Computed values

With HISS, we obtain for CaPdRuSi2 (space group I-4m2) a calculated band gap of 0.00 eV.

Calculations on Ti3RhNi2 (space group P4/mmm) with SevenNet-l3i5 (machine-learned potential) yield an energy of formation of -0.55 eV per atom.

Calculations on AuNi7 (space group Fm-3m) with r²SCAN yield a lowest optical phonon at the zone centre (negative if imaginary) of 104.0 cm⁻¹.

Calculations on Sc2ZnAl3 (space group R-3m) with MACE-MPA-0 (machine-learned potential) yield an energy of formation of -0.48 eV per atom.

Calculations on BeCu2SiTe4 (space group I-42m) with PET-OMAD-S (machine-learned potential) yield an elastic constant C44 of 40.88 GPa, a Poisson's ratio (Hill average) of 0.289, a longitudinal speed of sound in a polycrystal of 4.160 km/s, a transverse speed of sound in a polycrystal of 2.266 km/s and an elastic Debye temperature of 258.5 K.

With r²SCAN, we obtain for Au3Ag2In (space group P-6m2) (+0.75% shear strain between [11-20] and [0001]) a density of states within about 0.2 eV of the Fermi level of 0.265 states/eV per atom, an energy relative to the unstrained cell of 0.128 meV/atom and a shear stress of 0.260 GPa.

With r²SCAN, we obtain for TaRe (space group Pm-3m) an energy of formation of -0.51 eV per atom.

Calculations on Sr3Ti2HfO9 (space group P-3m1) with MACE-MPA-0 (machine-learned potential) yield a lowest optical phonon at the zone centre (negative if imaginary) of -46.15 cm⁻¹.

Calculations on FeSi (space group Pm-3m) (+2% biaxial strain in the (111) plane) with r²SCAN yield a density of states within about 0.2 eV of the Fermi level of 0.259 states/eV per atom, an energy relative to the unstrained cell of 9.841 meV/atom and a mean in-plane stress, positive in tension of 7.835 GPa.

With HSE06, we obtain for rutile TiO2 (space group P42/mnm) (+5.4% shear strain between [110] and [001]) a calculated band gap of 3.36 eV. Experimentally, unstrained TiO2 (rutile, P42/mnm) has a band gap of 3.03 eV (bulk).

Calculations on Ac4N2Se2O (space group Cm) with r²SCAN yield an energy of formation of -2.17 eV per atom.

With r²SCAN, we obtain for ZrS2 (space group I4/m) a volume of 27.2 Å³ per atom.